Calculated properties

GAM gives a sodium atom occupying a niobium lattice site in C15 NbCr2 in Fd-3m, #227 (on 1 of 8 sublattice sites) a ΔE_sub of 5.3 eV.
hybrid DFT (HSE06) gives a silicon atom occupying a chromium lattice site in MoSi2-type Cr2Al (on 1 of 18 sublattice sites) a ΔE_sub of -0.8 eV.
DFT (PBEsol) gives a strontium atom occupying an yttrium lattice site (18-fold site) in Y2Pd5Cu5 in Pmmm, #47 (on 1 of 4 sublattice sites) a ΔE_sub of 1.0 eV.
r²SCAN+rVV10 predicts that a vanadium atom occupying a silicon lattice site in monoclinic Cu2SiS3 in Cc, #9 (on 1 of 6 sublattice sites) has a ΔE_sub of -0.8 eV.
r²SCAN+SOC predicts that a hafnium atom occupying a niobium lattice site in Cr3Si-type Nb3Rh (on 1 of 24 sublattice sites) has a ΔE_sub of -0.2 eV.
DFT (PBEsol) predicts that a chlorine atom occupying a phosphorus lattice site in NaCl-type InP (on 1 of 16 sublattice sites) has a ΔE_sub of -2.1 eV.
vdW-DF-C09 predicts that a ruthenium atom occupying a nickel lattice site (site 1 of 3) in Pt5Ni3Si8 in Pm, #6 (on 1 of 6 sublattice sites) (remark: doubtful: it includes the strain energy of another functional's geometry) has a ΔE_sub of -0.3 eV.
DFT (PBEsol) gives Sn substituting for Ga in Mg2Rh5GaB2 in P4/mbm (1 in 4) a ΔE_sub of 0.7 eV.
DFT (r2SCAN) gives Au substituting for Pd in Sc4PdNi3 in R-3m (1 in 4) a ΔE_sub of 0.2 eV.
hybrid DFT (HSE06) gives an yttrium atom occupying a scandium lattice site in ScInTe3 in Cc, #9 (on 1 of 6 sublattice sites) (remark: doubtful: it includes the strain energy of another functional's geometry) a ΔE_sub of -0.5 eV.
DFT (PBEsol) gives a lanthanum atom occupying a scandium lattice site in Sc4TiN4 in I4/m, #87 (on 1 of 16 sublattice sites) a ΔE_sub of 3.0 eV.
DFT (PBEsol) gives a boron atom occupying a carbon lattice site (next to 3 Ti and 3 Zr) in Zr2Ti2VC5 in R-3m, #166 (on 1 of 20 sublattice sites) a ΔE_sub of 1.0 eV.
DFT (PBEsol) predicts that a manganese atom occupying a ruthenium lattice site (next to 11 Cu and 1 Ru) in Ru3Cu8 in C2/m, #12 (on 1 of 9 sublattice sites) has a ΔE_sub of -0.7 eV.
MS-PBEl gives I substituting for Cl (next to 5 Ag and 1 Na) in NaAg2Cl3 in I4/mmm (1 in 15) a ΔE_sub of 0.4 eV.
DFT (r2SCAN) predicts that an iodine atom occupying a sulfur lattice site (site 3 of 3) in MgCd3S3Se in Pm, #6 (on 1 of 12 sublattice sites) has a ΔE_sub of 1.8 eV.
PET-OMAD-S (machine-learned potential) gives Y substituting for La in LaAuSi in P-6m2 (1 in 8) a ΔE_sub of 0.1 eV.
vdW-DF2 gives an antimony atom occupying a gallium lattice site in chalcopyrite CuGaTe2 (on 1 of 10 sublattice sites) (remark: doubtful: it includes the strain energy of another functional's geometry) a ΔE_sub of 1.3 eV.
r²SCAN+SOC gives a selenium atom occupying a zinc lattice site in Ag2ZnSiO4 in Pc, #7 (on 1 of 4 sublattice sites) (remark: doubtful: it includes the strain energy of another functional's geometry) a ΔE_sub of 4.2 eV.
DFT (r2SCAN) gives a germanium atom occupying an aluminum lattice site (next to 6 Pt and 6 W) in WPtAl in I-4m2, #119 (on 1 of 8 sublattice sites) a ΔE_sub of 1.1 eV.
r²SCAN+rVV10 gives a sodium atom occupying a magnesium lattice site in MgCd2ZnTe4 in Pmm2, #25 (on 1 of 4 sublattice sites) a ΔE_sub of 1.4 eV.
PET-OMat-S (machine-learned potential) gives a copper atom occupying a platinum lattice site in WRhPtNi in I-4m2, #119 (on 1 of 8 sublattice sites) a ΔE_sub of 1.1 eV.
DFT (r2SCAN) gives an antimony atom occupying a lead lattice site (site 2 of 3) in ordered PbS0.25Se0.75 in Imm2, #44 (on 1 of 16 sublattice sites) (remark: doubtful) a ΔE_sub of 1.6 eV.
PET-OMAD-S (machine-learned potential) gives a zirconium atom occupying an indium lattice site in thortveitite-type In2Ge2O7 in C2/m, #12 (on 1 of 6 sublattice sites) a ΔE_sub of -4.8 eV.
hybrid DFT (HSE06) gives a silicon atom occupying an indium lattice site (site 8 of 8) in In8PAs3Sb4 in Pmm2, #25 (on 1 of 16 sublattice sites) (remark: doubtful: it includes the strain energy of another functional's geometry) a ΔE_sub of 1.5 eV.
DFT (r2SCAN) gives a cobalt atom occupying a nickel lattice site in RuPt2NiAl4 in I4/mmm, #139 (on 1 of 4 sublattice sites) a ΔE_sub of 0.3 eV.
DFT (PBEsol) predicts that Mg substituting for Zn in Ba4AgZn in P4/mmm (1 in 4) has a ΔE_sub of 0.4 eV.
DFT (LDA) gives a selenium atom occupying a sulfur lattice site in ordered Mg0.75Cd0.25S in P-43m, #215 (on 1 of 16 sublattice sites) a ΔE_sub of 0.5 eV.
DFT (r2SCAN) gives Cd substituting for Na in Na2Ti6O13 in C2/m (1 in 4) a ΔE_sub of 3.0 eV.
PET-OMat-S (machine-learned potential) gives a bismuth atom occupying an arsenic lattice site in Ag2InAsTe4 in I-4, #82 (on 1 of 4 sublattice sites) a ΔE_sub of -0.5 eV.
vdW-DF2 predicts that Bi substituting for Sn (6-fold site) in YV6Sn6 in P6/mmm (1 in 18) (remark: doubtful: it includes the strain energy of another functional's geometry) has a ΔE_sub of 0.8 eV.
hybrid DFT (HSE06) predicts that a hafnium atom occupying a tantalum lattice site (14-fold site) in Ta4Mo3 in I4/mmm, #139 (on 1 of 20 sublattice sites) (remark: doubtful: it includes the strain energy of another functional's geometry) has a ΔE_sub of 0.8 eV.
SCAN+rVV10 predicts that a carbon atom occupying a nitrogen lattice site in Zr2InN MAX phase (on 1 of 8 sublattice sites) (remark: doubtful: it includes the strain energy of another functional's geometry) has a ΔE_sub of 1.5 eV.